clean (100) surface of TiN, reaction WF6 → WF5* + F* at a full inhibitor layer of bis(dimethylamino)dimethylsilane (bound by SiMe2(NMe2)2 → SiC4H12N* + C2H6N*; 1.1 per nm²), 1.78 nm² cell by r2SCAN+rVV10 -> transition-state W–F distance (reacting atoms) 2.96 Å, transition-state W–Ti distance (reacting atoms) 2.68 Å, transition-state F–Ti distance (reacting atoms) 1.99 Å